DFT results

Hf15PdSi16 (hafnium palladium silicide) (space group Cm) by r2SCAN => ρ 9.94 g/cm^3, formation energy with respect to competing phases 58 meV atom⁻¹, cohesive energy 6.23 eV atom⁻¹, DOS at the Fermi level 0.27 per eV per atom
LaTeCl (space group Pnma) by r2SCAN+rVV10 => ρ 5.92 g/cm^3, formation energy with respect to competing phases -28 meV atom⁻¹, cohesive energy 5.05 eV atom⁻¹
Ca3Ni8Pt intermetallic (space group R-3m) by r2SCAN => ρ 7.42 g/cm^3, formation energy with respect to competing phases -6 meV atom⁻¹, cohesive energy 4.35 eV atom⁻¹, DOS at the Fermi level 0.64 per eV per atom
NbRhGe (niobium rhodium germanide) (space group Pnma) by r2SCAN+rVV10 => ρ 9.74 g/cm^3, formation energy with respect to competing phases -111 meV atom⁻¹, cohesive energy 6.24 eV atom⁻¹, DOS at the Fermi level 0.19 per eV per atom
Rb2VO3 (space group Cmce) by r2SCAN+rVV10 => ρ 3.94 g/cm^3, formation energy with respect to competing phases 62 meV atom⁻¹, cohesive energy 4.83 eV atom⁻¹
Sc3Tc intermetallic (space group P6_3/mmc) by r2SCAN+rVV10 => ρ 4.89 g/cm^3, formation energy with respect to competing phases 130 meV atom⁻¹, cohesive energy 4.85 eV atom⁻¹, DOS at the Fermi level 0.63 per eV per atom
ZnIn3AsSe4 (space group P1) by r2SCAN+rVV10 => ρ 5.41 g/cm^3, formation energy with respect to competing phases 5 meV atom⁻¹, cohesive energy 3.25 eV atom⁻¹
La4As3Se (space group I4/mmm) by r2SCAN+rVV10 => ρ 6.14 g/cm^3, formation energy with respect to competing phases 1 meV atom⁻¹, cohesive energy 5.59 eV atom⁻¹, DOS at the Fermi level 0.25 per eV per atom
Tb2MgGe2 (terbium magnesium germanide) (space group P4/mbm) by r2SCAN => ρ 7.21 g/cm^3, formation energy with respect to competing phases -29 meV atom⁻¹, DOS at the Fermi level 0.26 per eV per atom
LiBS2 (space group I-42d) by r2SCAN+rVV10 => ρ 2.33 g/cm^3, formation energy with respect to competing phases -8 meV atom⁻¹, cohesive energy 4.43 eV atom⁻¹
NaSrSnNbO6 (space group F-43m) by r2SCAN+rVV10 => ρ 5.44 g/cm^3, formation energy with respect to competing phases 27 meV atom⁻¹, cohesive energy 5.69 eV atom⁻¹
TaFeSi (tantalum iron silicide) (space group Pnma) by r2SCAN => ρ 10.76 g/cm^3, formation energy with respect to competing phases -69 meV atom⁻¹, cohesive energy 6.29 eV atom⁻¹, DOS at the Fermi level 0.57 per eV per atom